{"formula": "CsKPbF6", "sg": "P3m1", "xc": "DFT-PBEsol", "remark": "doubtful: the cell and its end members may not have kept one structure", "excess enthalpy over a mechanical mixture of P-3m1 Cs2PbF6 and P-3m1 K2PbF6 [meV/atom]": 11.64}